Computed values

Crystal & Symmetry & Theory & Second-order elastic constant C$_{33}$ [GPa] & Second-order elastic constant C$_{44}$ [GPa] & Frequency of the highest optical mode at Γ in the computed cell [cm^-1] & ν$_{H}$ & Longitudinal sound speed in the polycrystalline material [km/s] & Transverse elastic wave velocity in the polycrystal [km/s] \\
\hline
Hf$_{2}$MnCdC & P4/mmm & DFT-PBEsol & 381.8 & 89.27 & 822.5 & 0.286 & 5.070 & 2.776 \\